First-principles data

- Ca$_{5}$GeSe$_{6}$ (C2/m, monoclinic): r2SCAN+rVV10 volume 25.3 Å³/atom
- Cu3ZnF7 (R3m): r2SCAN volume 13.9 Å³/atom
- RbTmZnTe$_{3}$ (Cmcm, orthorhombic): r2SCAN+rVV10 volume 33.1 Å³/atom
- Hf$_{6}$Sn$_{2}$Si (P$\bar{6}$2m, hexagonal): r2SCAN volume 20.9 Å³/atom
- Ni14SnSb (P4/mmm): r2SCAN volume 11.6 Å³/atom
- PuGeON (Pmmn, orthorhombic): r2SCAN volume 15.3 Å³/atom
- Hf$_{2}$InAl (P4/mmm, tetragonal): r2SCAN volume 19.9 Å³/atom
- Pd$_{6}$Sn$_{2}$Si (P$\bar{6}$2m, hexagonal): r2SCAN volume 16.1 Å³/atom
- Cs$_{2}$NbOF$_{5}$ (I4mm, tetragonal): r2SCAN volume 21.6 Å³/atom
- Sr$_{2}$CaAg$_{2}$ (P4/mbm, tetragonal): r2SCAN volume 32.8 Å³/atom
- CdPa$_{4}$O$_{10}$ (I4/m, tetragonal): r2SCAN volume 13.3 Å³/atom
- NaCrPaS4 (Imma): r2SCAN volume 23.0 Å³/atom
- LiTl2YBr6 (P21/c): r2SCAN+rVV10 volume 30.4 Å³/atom
- MgFeSn4 (I4/mcm): r2SCAN volume 22.1 Å³/atom
- BaSr$_{6}$ (P$\bar{1}$, triclinic): r2SCAN volume 58.0 Å³/atom
- Rh$_{2}$Bi$_{5}$ (C2/c, monoclinic): r2SCAN+rVV10 volume 24.6 Å³/atom
- TiGe (Pnma, orthorhombic): r2SCAN volume 15.9 Å³/atom
- Ti2PSe2 (R-3m): r2SCAN+rVV10 volume 19.1 Å³/atom
- Ba4PtSn (C2/c): r2SCAN volume 43.2 Å³/atom
- LiAcPt$_{2}$Si$_{2}$ (P$\bar{3}$m1, trigonal): r2SCAN volume 18.7 Å³/atom
- Fr2GeSe4 (C2/m): r2SCAN+rVV10 volume 37.0 Å³/atom
- AgTiPS$_{5}$ (P$\bar{1}$, triclinic): r2SCAN+rVV10 volume 22.5 Å³/atom
- Ta$_{2}$IrPd (P4/mmm, tetragonal): r2SCAN volume 16.0 Å³/atom
- Zr2AlSi (P21/m): r2SCAN volume 18.8 Å³/atom